Task: estimate the r²SCAN+rVV10 result for Te-site P in free-standing 2H-MoTe2 single layer (remark: a lower bound, as the guest's own compounds aren't counted; not checked against measurements).
Answer: E_f(q=0) under Mo-rich conditions with black P as the P reference 0.28 eV and E_f(q=0) under Te-rich conditions with black P as the P reference 0.61 eV

Q: What does HSE06 give for W-site Au in free-standing 2H-WS2 single layer (remark: not checked against measurements)?
A: The charge-neutral formation energy from face-centered cubic gold and body-centered cubic tungsten is 7.38 eV.

Task: estimate the r²SCAN+rVV10 result for Ni_Se point defect in suspended monolayer 1T-PtSe2 (remark: depends on the cell's size; a lower bound, as the guest's own compounds aren't counted; not checked against measurements).
Answer: formation energy at q = 0 under platinum-rich conditions with face-centered cubic nickel as the Ni source 1.68 eV and formation energy at q = 0 under selenium-rich conditions with face-centered cubic nickel as the Ni source 2.21 eV

Q: What does HSE06 give for Co on Mo's site beside a vacancy of S in free-standing monolayer 2H-MoS2 (remark: a hybrid suits the metal reservoir poorly; a lower bound, as the guest's own compounds aren't counted; not checked against measurements)?
A: The Mo-rich formation energy for charge state q = 0, with cobalt supplied from its hcp metal is 4.07 eV and the S-rich formation energy for charge state q = 0, with cobalt supplied from its hcp metal is 2.61 eV.

Task: estimate the r²SCAN+rVV10 result for O substituting for Se in an isolated 2H-WSe2 monolayer biaxially stretched by 2% (remark: not checked against measurements).
Answer: formation energy for charge state q = 0, with μ_Se from solid Se and the other species referenced to O2 gas -1.43 eV

Q: What does HSE06 give for Ni adatom on free-standing monolayer 2H-MoSe2 (remark: a hybrid suits the metal reservoir poorly; not checked against measurements)?
A: The ΔH_f(q = 0) vs fcc Ni is 1.83 eV.

Task: estimate the r²SCAN+rVV10 result for interstitial S inside the layer in free-standing monolayer 1T-ZrS2 (remark: the same atoms are lower as another defect; depends on the cell's size; not checked against measurements).
Answer: formation enthalpy of the neutral defect relative to α-S 3.25 eV, defect formation energy in the neutral charge state, Zr-rich limit 5.85 eV and defect formation energy in the neutral charge state, S-rich limit 3.25 eV

Task: estimate the HSE06 result for Pt on N's site in free-standing monolayer h-BN (remark: depends on the cell's size; a hybrid suits the metal reservoir poorly; not checked against measurements).
Answer: formation energy when neutral (from fcc Pt and N2 gas) 6.23 eV

Task: estimate the rev-vdW-DF2 result for Si_Sn point defect in suspended monolayer 1T-SnSe2 (remark: a lower bound, as the guest's own compounds aren't counted; not checked against measurements).
Answer: formation energy at q = 0 under tin-rich conditions with diamond-cubic silicon as the Si source 0.32 eV and formation energy at q = 0 under selenium-rich conditions with diamond-cubic silicon as the Si source -0.49 eV

Q: What does rev-vdW-DF2 give for W adatom on free-standing monolayer 2H-WTe2 (remark: the same atoms are lower as another defect; not checked against measurements)?
A: The uncharged-defect formation energy (μ_W from bulk bcc W) is 7.25 eV.